DFT results

With r2SCAN+rVV10//rev-vdW-DF2, we obtain for CF3CHCHC(CF3)O* → CF3CCHC(CF3)O* + H* on Al/Cu-terminated θ-CuAl2(101) (remark: the same calculation in rev-vdW-DF2 missed its lab check; the surface itself rearranges) an E_a from the adsorbed reactant of 1.42 eV.
Calculations on the ligand transfer O* + PCl3 → O-PCl2* + Cl*, which hands Cl to a top Al atom (originally bonded to 3 O) on bare α-Al2O3(0001) (1.37 nm² cell) with HSE06-D3(BJ)//r2SCAN+rVV10 (remark: not checked against measurements) yield a ΔE (separated reactants → product, best site) of -2.12 eV.
With HSE06 ΔSCF on r2SCAN+rVV10 geometries, we obtain for an O atom (bonded to C; one of 5 alike) of intact adsorbed dicobalt hexacarbonyl tert-butylacetylene on fluorinated monoclinic HfO2(-111), with 18.3 F per nm² (coverage 0.76 per nm²) (remark: its lab check passed, but had no case like this; the surface is metastable, as it has a lower form; a bond of the surface opens; less sure, as electrons probably drifted into a level that the hole pulls down) an E_B(O 1s) (adsorbate-free surface E_vac = 0, calibrated to one experimental line) of 539.46 eV and a ΔE_B(O 1s) relative to the substrate line of 1.52 eV.
Calculations on a perfect crystal of hcp Ru (pulled normal to (11-22) at 0 K with the lateral lattice held and no shear, in its smallest cell, which allows no slip, tension positive) with DFT-r2SCAN yield a normal stress at 18% elongation of 48.2 GPa, a normal stress at 19.5% elongation of 48.4 GPa, a normal stress at 20.25% elongation of 48.3 GPa, a normal stress at 21% elongation of 48.1 GPa, a normal stress at 24% elongation of 46.9 GPa and a normal stress at 27% elongation of 45.2 GPa.